| crystal | space group | theory | remark | calculated band gap [eV] |
|---|---|---|---|---|
| Y4Zr3O12 | P-1 | hybrid DFT (HSE06) | - | 5.9 |
| Tm₂CO | C2/c | DFT (r2SCAN) | 4f levels left out | 0.0 |
| Mn₂Pt₃(CN)₆ | R3̄ | DFT (PBEsol) | - | 0.0 |
| CsTe₄ | P2₁/c | hybrid DFT (HSE06) | - | 0.9 |